* amorphous InGaZnO4 of low density (5.53 g/cm³), O atom (bonded to 1 In, 2 Ga and 1 Zn; 3.29 Å from the defect) at an O vacancy (charge 0; the missing O was bonded to 2 In, 1 Ga and 1 Zn; nearest metals Zn at 1.5 Å, Ga at 1.6 Å, In at 2.3 Å, In at 2.6 Å and Zn at 3.8 Å): HSE06 on r2SCAN geometries (remark: such values missed their lab check; a learned potential made the glass; the sign means little, as η is near 1) quadrupole coupling C_Q of ¹⁷O -2.91 MHz